| Compound | System | Functional | Remark | Result |
|---|---|---|---|---|
| aqueous etch step in which acetic acid breaks the W-O bond of the WO<sub>3</sub> model cluster WO<sub>2</sub>(OH)-OWO<sub>2</sub>OH | 1 M etchant, 3 more waters treated explicitly, bond from the metal to the incoming group forms first | ωB97M-V/SMD//B3LYP-D4 | this method missed its lab check; rough, as its top isn't a saddle; the metal has fewer neighbors than in many solids, so may react far more easily than its film; the metal may hold too few waters; ωB97M-V's barriers on metals are below measured ones; forms with a further bridge, which can be much lower, were left out | Gibbs energy barrier at 25 °C (largest rise from the reactants or any minimum reached first) 53.0 kJ/mol; log10 of the Eyring rate per bond in s⁻¹ (25 °C, 1 mol/L of etchant) 3.5 |
| the aqueous oxidation of the Ge-Si bond of GeHF2-SiH3 (a cluster model of SiGe) by HO2⁻ | 3 further explicit waters, etchant at 1 mol/L, multistep oxidation | ωB97M-V/SMD//B3LYP-D4 | this method missed its lab check; ωB97M-V's barriers for Ge and SiGe are far above those from measured etch rates | Gibbs energy barrier at 25 °C (largest rise from the reactants or any minimum reached first, even off the path) 59.6 kJ/mol; log10 of the Eyring rate per bond in s⁻¹ (25 °C, 1 mol/L of etchant) 2.3; log10 of the second-order Eyring rate constant per bond in L mol⁻¹ s⁻¹ (25 °C, dilute limit) 9.2 |
| HF-promoted aqueous hydrolysis of Si(OH)<sub>2</sub>F-F at the Si-F bond | 3 added explicit waters, c(etchant) = 1 mol/L, associative path instead of the lowest path located | LC-ωPBE-D3(BJ)/SMD//B3LYP-D4 | this method missed its lab check | Gibbs energy barrier at 25 °C (largest rise from the reactants or any minimum reached first) 58.7 kJ/mol |
| HF-promoted hydrolytic cleavage of the B–F bond in the [B(OH)<sub>3</sub>-F]⁻ anion in water | 3 additional explicit water molecules, 1 M etchant, dissociative pathway | PBE0-D3(BJ)/SMD//B3LYP-D4 | this method missed its lab check | Gibbs energy barrier at 25 °C (largest rise from the reactants or any minimum reached first) 37.5 kJ/mol; log10 of the Eyring rate per bond in s⁻¹ (25 °C, 1 mol/L of etchant) 6.2 |